When the (100) surface of Cs2NiH4 in I4/mmm (9.1 Å film) is calculated with DFT-PBEsol, the electron affinity χ is 1.88 eV.
We ran BLYP+D3 on the La2LiO3H(010) surface in Immm (5.6 Å film) and found that its electron affinity χ is 1.46 eV.
We ran BEEF-vdW on the (100) surface of Zn2SnGeAs4 in I-4 (8.6 Å film) and found that its electron affinity χ is 4.86 eV.
When the titanium orthosilicate(100) surface in P-42_1m (10.9 Å film) is calculated with r2SCAN+D3(BJ)-ATM, the electron affinity χ is 5.70 eV.
We ran DFT-HSE06 on the Zn2NBr(100) surface in Pna2_1 (9.3 Å film) and found that its electron affinity χ is 3.49 eV.
We ran N12-SX on the (100) surface of Sc3AuO6 in P-1 (12.7 Å film) and found that its electron affinity χ is 2.63 eV.
When the SnGa2CdO6(001) surface in C2/c (11.1 Å film) is calculated with DFT-HSE06, the electron affinity χ is 4.78 eV.
We ran EV93 on the InYSe2(11-20) surface in R3m (4.0 Å film) and found that its electron affinity χ is 2.71 eV.
We ran DFT-r2SCAN on the magnesium orthosilicate(010) surface in Fddd (11.6 Å film) and found that its electron affinity χ is 3.17 eV.
When the carbon(111) surface in Fd-3m (6.2 Å film, hydrogen-capped) is calculated with SCAN, the electron affinity χ is 0.56 eV.
When the BaN3Cl(010) surface in P2_1/m (8.9 Å film) is calculated with HISS, the electron affinity χ is 0.99 eV.
We ran DFT-r2SCAN on N_S (next to 2 Mo and 1 W) in a sheet of MoWS2Se2 (1 in 12) (remark: doubtful) and found that its electron affinity χ is 4.86 eV.
We ran optB88-vdW on the Ca2MgSbBi(010) surface in Cmc2_1 (8.7 Å film) and found that its electron affinity χ is 2.58 eV.
When a sheet of Ga4TeS3 in Cm (1 layer) is calculated with DFT (LDA) (remark: doubtful), the electron affinity χ is 3.89 eV.
We ran DFT-PBEsol on the Mg6SSe5(010) surface in C2/m (11.5 Å film) and found that its electron affinity χ is 3.80 eV.
We ran WC on the Tl2NaKO2(010) surface in Cm (5.3 Å film) and found that its electron affinity χ is 2.20 eV.